Computed values

Formula, System, Theory, Remark, Result
C replacing Si at the CoSi2(111)/graphene-bilayer coincidence interface (Si-terminated CoSi2), "substituting for Si 5.3 Å from the interface plane, one solute atom per 1.10 nm², matched at 3:7 surface cells, rotated by 10.9°, graphene strained by 0.1% and 0.1%", r2SCAN+rVV10, "not checked against measurements; an idealized interface, with no sites tried inside the graphene", segregation energy relative to a substitutional site in bulk CoSi2 (negative = favorable segregation) -0.69 eV
P on the Co sublattice at the Σ3 (112)[1-10] symmetric tilt GB of CaF2-type CoSi2, solute concentration at the boundary of 1 atom/1.04 nm², RPBE, not checked against measurements, impurity segregation energy at the most favourable site with respect to a substitutional lattice site in bulk CoSi2 (negative = exothermic) -0.51 eV